Simulation summary

An aluminum substitutional on zirconium (Al_Zr) in m-zirconium dioxide (charge 0, spin 1/2, about C1 symmetry, nucleus: Zr with 7 O at 2.04 to 2.30 Å, 4.77 Å from the atom with the most spin) was studied in HSE (remark: a lower, rearranged state exists), where its ⁹¹Zr quadrupole coupling constant CQ equals -28.4 MHz, its quadrupolar asymmetry parameter ηQ equals 0.47 and its Voronoi spin population of the atom equals 0.001 electrons.